Simulation summary

Compound, Symmetry, observed, Functional, r²SCAN energy gap with spin-orbit interaction [eV]
K₂TeSe₂, "Cmc2₁, No. 36", -, r2SCAN + SOC, 0.85
K₂ZrI₂Cl₄, "I4/mmm, No. 139", -, r2SCAN + SOC, 2.74
K₃SnGe₂Br₉, "P3̄m1, No. 164", -, r2SCAN + SOC, 0.25
CLYB (Cs₂LiYBr₆), "Fm3̄m, No. 225", band gap = 5.7 eV, r2SCAN + SOC, 4.44
Ba2SiO4, P21/m, -, r2SCAN + SOC, 5.19
BaSr₂UO₆, "Pc, No. 7", -, r2SCAN + SOC, 2.19
Sr(N₃)Cl, "P2₁/m, No. 11", -, r2SCAN + SOC, 4.71
SrBi₂Mo₄O₁₆, "C2/c, No. 15", -, r2SCAN + SOC, 2.93
Hg₃Te₂I₂, "C2/c, No. 15", band gap = 2.1 eV (monoclinic), r2SCAN + SOC, 1.55
TlBSe₄, "C2/c, No. 15", -, r2SCAN + SOC, 1.30
KCd(NO2)3, R3, -, r2SCAN + SOC, 2.68
Ti6O11(OH)2, C2/m, -, r2SCAN + SOC, 3.42